First-principles data

At the PET-MAD-S 1.6 (machine-learned potential) level, the (101) surface of Th2Cu (I4/mcm) (6.7 Å film) shows a specific surface energy of 1.31 J m⁻².
At the RPBE level, the (111) surface plane of Tl2SnCl6 (thallium hexachlorostannate) (Fm-3m) (slab thickness = 5.9 Å) (remark: doubtful: it includes the strain energy of another functional's geometry) shows a specific surface energy of 0.00 J m⁻².
At the LDA level, the (11-20) surface of Pd2SeTe (P-6m2) (6.1 Å film) (remark: doubtful: it includes the strain energy of another functional's geometry) shows a specific surface energy of 0.70 J m⁻².
According to PBEsol, the (100) surface plane of InSb (indium antimonide) (Imm2) (slab thickness = 8.4 Å) has a specific surface energy of 0.46 J m⁻².